Calculated properties

* tetragonal Hf3CO2 in No. 139: DFT (PBEsol) cell volume per atom 11.8 Å3/atom